Simulation summary

| compound | symmetry | case | method | remark | surface energy γ [J m-2] |
|---|---|---|---|---|---|
| Fe2CoPt3 | Cmmm | (010) surface, 5.7 Å film | SevenNet-0 (machine-learned potential) | - | 1.75 |
| Na₂KP | Pmmn | (100) facet, 19.6 Å slab | r²SCAN+rVV10 | - | 0.57 |
| RuIr2Co | P4/mmm | (110) surface, 3.8 Å film | PBEsol | - | 3.31 |
| In₂Ag₄Au₃ | C2/m | (100) facet, 8.8 Å slab | LDA | doubtful: it includes the strain energy of another functional's geometry | 1.40 |